rVV10 run on C4H10Se (space group P2_1), at 4 GPa finished: longest Se–neighbour distance in the first coordination sphere = 1.490 Å, ΔV/V_0 = -17.79 %